{"formula": "VPd", "sg": "P4/nmm, No. 129", "case": "(001) facet, 5.9 Å thick", "xc": "DFT (r2SCAN)", "mean distance to the nearest neighbour [Å]": 2.590, "distance between the film's outermost nuclei [Å]": 4.340, "shortest distance between two atoms [Å]": 2.590}
{"formula": "Sc2SiS", "sg": "R-3m", "case": "(11-20) surface, 3.7 Å film", "xc": "DFT (LDA)", "ionization energy [eV]": 4.40}
{"formula": "CaNiPN", "sg": "P4/nmm, No. 129", "case": "(100) facet, 9.0 Å thick", "xc": "DFT (r2SCAN)", "mean distance to the nearest neighbour [Å]": 1.946, "distance between the film's outermost nuclei [Å]": 7.419, "shortest distance between two atoms [Å]": 1.605}
{"formula": "Mn3Ga4", "sg": "R-3m, No. 166", "case": "(10-11) facet, 7.1 Å thick", "xc": "r2SCAN+rVV10", "density of states within about 0.2 eV of the Fermi level [states/eV per atom]": 0.473, "spin polarisation near the Fermi level [%]": -25.81, "largest spin moment on one atom [μB]": 3.825}
{"formula": "Ba3MgY3Se8", "sg": "R-3m, No. 166", "case": "neutral interstitial Se (Se_{i}), 30-atom simulation cell", "xc": "r2SCAN+SOC", "density of states within about 0.4 eV of the Fermi level [states/eV per atom]": 0.251}
{"formula": "IrInO4", "sg": "I41md", "xc": "TM", "density of states within about 0.4 eV of the Fermi level [states/eV per atom]": 0.564}
{"formula": "Nb2CP", "sg": "P63/mmc, No. 194", "case": "neutral C vacancy (V_{C}), 32-atom cell, μ_i = μ_i(pure element)", "xc": "rSCAN", "remark": "doubtful: it includes the strain energy of another functional's geometry", "defect formation energy [eV]": 1.46}
{"formula": "Sc4In3N7", "sg": "Imm2, No. 44", "case": "O-on-N substitution (O_{N}) (site 3 of 7), 1/14 substitution", "xc": "DFT-PBEsol", "remark": "doubtful", "net spin moment of the cell [μB]": 0.119, "largest spin moment on one atom [μB]": 0.013}
{"formula": "MgZn2-type UNi2", "case": "(10-10) facet, 12.6 Å thick", "xc": "SevenNet-0 (machine-learned potential)", "surface energy [J/m2]": 1.64}
{"formula": "Sc4Zn3Al", "sg": "R-3m, No. 166", "case": "(11-20) facet, 4.7 Å thick", "xc": "hybrid DFT (HSE06)", "remark": "doubtful: it includes the strain energy of another functional's geometry", "surface energy [J/m2]": 1.47}
{"formula": "Hf2Mo3Ge4", "sg": "P21/c, No. 14", "case": "As-on-Ge substitution (As_{Ge}) (next to 1 Ge, 3 Hf and 5 Mo), 1/16 substitution", "xc": "DFT (r2SCAN)", "substitution energy [eV]": 0.15}
{"formula": "ordered PbSe0.4Te0.6", "sg": "Immm, No. 71", "case": "(100) facet, 8.9 Å thick", "xc": "hybrid DFT (HSE06)", "remark": "doubtful: the cells may differ in a second way, such as a distortion that only some of them made, so their differences needn't come from the stated change", "ionization energy [eV]": 4.89}